BaBi6O [R-3m] by r2SCAN => volume 34.6 Å³ per atom
CaNiAl4Ge2 [R-3m] by r2SCAN => volume 18.9 Å³ per atom
Co2Cu [Immm] by r2SCAN => volume 11.0 Å³ per atom
TiNi8Ga3 [Immm] by r2SCAN => volume 11.5 Å³ per atom
K4In3AlP4 [Pm] by r2SCAN => volume 28.2 Å³ per atom
LiAgCdSnSe2S2 [C2] by r2SCAN => volume 25.3 Å³ per atom
RhSiSe [Pbca] by r²SCAN+rVV10 => volume 16.8 Å³ per atom
InI3 (indium(III) iodide) [P-3] by r2SCAN => volume 40.4 Å³ per atom
TiTaRu2 [Fm-3m] by PBEsol => volume 14.8 Å³ per atom
HfSe3 (hafnium triselenide) [P21/m] by optB86b-vdW => volume 23.4 Å³ per atom
RhPdAl2 [Fm-3m] by PBEsol => volume 13.6 Å³ per atom
Ca2YCu2Si2S [P21/m] by r2SCAN => volume 20.4 Å³ per atom
Cs5Co9CuAs10 [P-1] by r2SCAN => volume 22.3 Å³ per atom
K3Cu2MgF9 [P4/nbm] by r2SCAN => volume 13.0 Å³ per atom
ZrTl3 [I4/mmm] by r²SCAN+rVV10 => volume 23.9 Å³ per atom
CsCl3 [R-3m] by HSE06+D3 => volume 31.0 Å³ per atom